According to MACE-MPA-0 (machine-learned potential), Cd4MgS3Te2 (space group R3m) has an E_form of -0.63 eV atom⁻¹. At the PBEsol level, chalcopyrite zinc tin phosphide shows an E_form of -0.18 eV atom⁻¹. As measured, ZnSnP2 (I-42d) has a formation enthalpy of -86.6 kJ/mol, or -0.224 eV/atom. At the r2SCAN+D3(BJ)-ATM level, ZrAg2F6 (space group P-31m) shows an E_form of -2.75 eV atom⁻¹. At the r²SCAN level, Al2GaScN4 (space group P2/m) shows an E_form of -1.29 eV atom⁻¹. According to SG4, BaAgSeF (space group P4/nmm) has an E_form of -2.03 eV atom⁻¹. According to r²SCAN, YNbO4 (space group Cmc21) has an E_form of -3.36 eV atom⁻¹. At the LDA level, In2Al2ZnCdO8 (space group Cm) (remark: doubtful: it includes the strain energy of another functional's geometry) shows an E_form of -2.19 eV atom⁻¹. At the r²SCAN level, AlCuPt2 (space group I4/mmm) shows an E_form of -0.76 eV atom⁻¹. At the r²SCAN level, CaAgIn5 (space group P4/mmm) shows an E_form of -0.26 eV atom⁻¹. At the HSE06 level, Ba4SbTe2Br (space group I4/mmm) shows an E_form of -1.90 eV atom⁻¹. According to AM05, Ti6GaSn2 (space group P-62m) has an E_form of -0.38 eV atom⁻¹. At the PBEsol level, NbTaN2 (space group Pmm2) shows an E_form of -1.34 eV atom⁻¹. According to PET-MAD-S 1.6 (machine-learned potential), Al5PtIr4 (space group P4/mmm) (remark: doubtful: it relaxed to a cell whose proportions differ from the given one's by over 8%) has an E_form of -1.03 eV atom⁻¹. According to LAK, KIrF6 (space group R-3m) (remark: doubtful: it includes the strain energy of another functional's geometry) has an E_form of -2.22 eV atom⁻¹. At the rev-vdW-DF2 level, In2AuSbTe2 (space group I-4m2) shows an E_form of -0.16 eV atom⁻¹. According to mBEEF, Al2HgSe2 (space group R-3m) has an E_form of -0.66 eV atom⁻¹. According to SevenNet-0 (machine-learned potential), Ga6PtNiCo4 (space group I4/mmm) (remark: doubtful: it relaxed to a cell whose proportions differ from the given one's by over 8%) has an E_form of -0.35 eV atom⁻¹. According to HSE06, NiV5 (space group P2/m) has an E_form of -0.05 eV atom⁻¹. According to r2SCAN+SOC, Au2InSb (space group R-3m) has an E_form of -0.09 eV atom⁻¹. At the PBEsol+D3(BJ) level, Sr2C3 (space group Pnnm) shows an E_form of -0.05 eV atom⁻¹. According to HSE06, PtZrGe (space group F-43m) has an E_form of -1.21 eV atom⁻¹. According to RPA@r2SCAN, LiNbO3-type zinc metastannate has an E_form of -1.83 eV atom⁻¹. According to PET-OMat-S (machine-learned potential), PdMgSrGe2 (space group I-4m2) has an E_form of -0.60 eV atom⁻¹. According to r2SCAN+rVV10, CrIr5 (space group Cmmm) has an E_form of -0.15 eV atom⁻¹.